Computed values

PBE gives KVF₆ (potassium hexafluorovanadate(V)) [Fm-3m, #225] a magnetic moment of 0.0 μB per atom.